First-principles data

According to LDA+U, substitutional cobalt on the nickel site in O1-NiO2 (P-3m1, No. 164) (biaxial ε∥ = -0.5% on (0001), doping level 1/9) (remark: doubtful: it relaxed to a cell whose proportions differ from the given one's by over 8%) has a net spin moment of the cell of 1 μB and a largest spin moment on one atom of 0.953 μB.
According to r2SCAN meta-GGA, a neutral antimony vacancy in skutterudite CoSb3 (32-site supercell) has a net spin moment of the cell of 1 μB and a largest spin moment on one atom of 0.754 μB.
According to vdW-DF-cx, Ga substituting for Sn in cotunnite-type SnCl2 (Pnma) (1 in 8) has a net spin moment of the cell of 1 μB and a largest spin moment on one atom of 0.485 μB.
According to HSE06 hybrid DFT, a neutral Cd vacancy in CdHgSSe (P3m1) (36-atom cell) (remark: doubtful) has a net spin moment of the cell of 2 μB.